Simulation summary

- monoclinic PbGeBr4 (C2/m): HSE (remark: doubtful: it includes the strain energy of another functional's geometry) relative total energy (C2 phase taken as zero) 13.18 meV/atom
- tetragonal GaIn3Ag4Ba2 (P-4m2), -1% uniaxial strain along [110]: MACE-MPA-0 (machine-learned potential) strain energy 0.195 meV/atom, uniaxial stress (tension positive) -0.229 GPa